First-principles data

monoclinic Y6Sc4InGaN12 (space group C2/m, monoclinic)
functional: MACE-MPA-0+D3(BJ) (machine-learned potential)
remark: doubtful: the cell and its end members may not have kept one structure
formation energy referenced to the P2/m phases of Y3Sc2InN6 and Y3Sc2GaN6: -0.127 meV atom⁻¹